Formula; Space group; Case; Theory; Remark; ω_max(Γ) [cm-1]
Bi2 Ir1 Li1 O6; R3; -2.4% biaxial strain in the (11-20) plane; DFT (PBEsol); without LO-TO splitting; 639